monoclinic rubidium plutonium zirconium telluride (Rb2PuZrTe4) [P2/m] by r2SCAN+rVV10 => nearest neighbours (Zr–Te) 2.97 Å, nearest neighbours (Pu–Te) 3.13 Å, nearest neighbours (Rb–Te) 3.53 Å
tetragonal Ca-Ag-Au compound Ca5AgAu2 [I4/mcm] by DFT (r2SCAN) => unscreened plasma energy of free electrons 3.03 eV, least unscreened plasma energy over polarisations 2.93 eV, lowest plasmon 8.86 eV, plasmonic quality −ε1/ε2 at 633 nm 1.4, sunlight absorbed by an opaque piece 28 %, daylight through a 10 nm film 48 %
Zr2MnGa [P4/mmm] by DFT (r2SCAN) => unscreened plasma energy of free electrons 2.87 eV, least unscreened plasma energy over polarisations 1.64 eV, lowest plasmon 15.54 eV, plasmonic quality −ε1/ε2 at 633 nm 0.17, sunlight absorbed by an opaque piece 41 %, daylight through a 10 nm film 24 %
LaCe2MoN5 [I4/mcm] by DFT (r2SCAN) => volume 14.9 Å³ per atom
orthorhombic yttrium copper oxide (Y2Cu2O5) [Pnma] by DFT (r2SCAN) => electron mass (along a) 3.9 m_e, electron mass (along c) 8.8 m_e, electron mass (along b) 9.0 m_e
trigonal SnGeSiO6 [P312] by DFT (r2SCAN) => electrons per atom (filled shells, Ge 4p) 0.9, band centre from the valence band top (filled shells, Ge 4p) -4.66 eV, electrons per atom (filled shells, Si 3p) 0.8, band centre from the valence band top (filled shells, Si 3p) -4.85 eV, electrons per atom (filled shells, O 2p) 5.0, band centre from the valence band top (filled shells, O 2p) -2.92 eV
orthorhombic KLaSi(CN2)4 [P21212] by DFT (r2SCAN) => shear modulus 18.8 GPa, Young's modulus 49.5 GPa, Poisson ratio 0.32, density 2.44 g/cm³, hydrostatic bulk modulus 35.2 GPa, universal anisotropy index 2.9
triclinic V-Zn-Ga compound V6ZnGa2 [P-1] by DFT (r2SCAN) => shear modulus 68.5 GPa, Young's modulus 173 GPa, Poisson ratio 0.26, density 6.77 g/cm³, hydrostatic bulk modulus 118 GPa, universal anisotropy index 1.1